Computed values

According to r2SCAN+rVV10, hexanethiol adsorbed on amorphous Si3N4 with 4.3×10¹⁴ cm⁻² NH2 and 4.3×10¹⁴ cm⁻² NH (1.16 nm² periodic slab model) (remark: one patch of a glass that a learned potential made; the slab has a lower form) has a shortest distance from the molecule's H to the surface's N of 2.12 Å, a shortest distance from the molecule's S to the surface's H of 2.48 Å and a net Bader charge of the adsorbed molecule of -0.03 e.